| formula | symmetry | case | functional | remark | result |
|---|---|---|---|---|---|
| Sc₂Ga₂Al | P4/mbm | V(Al)⁰, 30-atom supercell | r2SCAN | - | average DOS within approximately ±0.4 eV of the Fermi level 0.478 states/eV per atom |
| Ti₃NbRu₃Co | Amm2 | V(Ti)⁰ (site 1 of 2), 32-atom supercell | PBEsol | - | average DOS within approximately ±0.4 eV of the Fermi level 0.625 states/eV per atom; DOS spin polarization near E_F 7.20 %; net spin magnetization integrated over the cell 1.89 Bohr magnetons; max. atomic spin moment m_s 0.922 Bohr magnetons |
| PdNiCuIn2 | P3m1 | neutral Ni vacancy, 30-atom cell | HSE06 | - | average DOS within approximately ±0.4 eV of the Fermi level 0.373 states/eV per atom |
| Pd₆NiCu | P4/mmm | Ni(Pd)⁰ (next to 2 Cu, 2 Ni and 8 Pd), 32-atom supercell | r2SCAN | doubtful: the cells may be in different spin or electronic states, so their differences needn't come from the stated change | average DOS within approximately ±0.4 eV of the Fermi level 0.942 states/eV per atom; DOS spin polarization near E_F -35.55 %; net spin magnetization integrated over the cell 11.28 Bohr magnetons; max. atomic spin moment m_s 1.183 Bohr magnetons |
| ordered CaAu₅Al₀.₅Ga₀.₅ | P-4m2 | - | HSE06 | - | average DOS within approximately ±0.4 eV of the Fermi level 0.256 states/eV per atom |
| Sc10CoNi | P-1 | - | r2SCAN | - | average DOS within approximately ±0.4 eV of the Fermi level 1.186 states/eV per atom; ΔE_mix vs. C2/m Sc₅Co and C2/m Sc₅Ni -0.668 meV atom⁻¹ |
| Sc6HfZrO12 | Pm | - | HSE06 | - | average DOS within approximately ±0.4 eV of the Fermi level 0.056 states/eV per atom; ΔE_mix vs. P21/m Sc₃ZrO₆ and P21/m Sc₃HfO₆ 0.169 meV atom⁻¹ |
| Ru₅Rh₇ | P2/m | - | PBEsol | - | average DOS within approximately ±0.4 eV of the Fermi level 1.042 states/eV per atom |